Computed values

Crystal & Functional & Remark & Result \\
\hline
Co (0001)/orthorhombic perovskite-structured LaInO$_{3}$ (001) & r2SCAN+rVV10 with HSE06 band edges & - & n-type barrier height 1.37 eV \\
Pt (111) on top of MnS (100) & r2SCAN+rVV10 with HSE06 band edges & this method failed a lab check: a barrier's change between two metals on one substrate & n-type barrier height 1.66 eV; p-type barrier height 1.16 eV \\
IrGa/BAs (001) stack & r2SCAN with HSE06 band edges & this method failed its lab check & n-type barrier height 1.41 eV; p-type barrier height 0.35 eV \\
P63/mmc Ti2GaC(0001) on P42/nmc Zn3P2(100) & r2SCAN+rVV10 with HSE06 band edges & this method failed a lab check: a barrier's change between two metals on one substrate & n-type barrier height 0.76 eV; p-type barrier height 0.41 eV \\